Computed values

A neutral Pd-on-Ge antisite in Y2PdGe2 (P4/mbm) (30-atom cell, from the pure elements) was studied in DFT (r2SCAN), where its ΔE$_{f}$ equals 0.4 eV.
Within DFT (r2SCAN), a neutral Ge vacancy in Y4Ir7Ge6 (Im-3m) (34-atom cell) is found to have an electronic DOS in a window of about ±0.4 eV centered on the Fermi energy of 0.442 states/eV per atom.
Within MACE-MPA-0 (machine-learned potential), a neutral Ca antisite on the Cu site in Cu$_{2}$Mg$_{2}$Ca (I4/mmm, tetragonal) (25-site supercell, all Δμ = 0 relative to the elemental phases) is found to have a ΔE$_{f}$ of 1.5 eV.
The (100) facet of iron hemiboride (I4/mcm, tetragonal) (10.0 Å thick layer) was studied in DFT (PBEsol), where its work function φ equals 3.8 eV. When Fe2B (I4/mcm) is measured, the work function is 3.3 eV.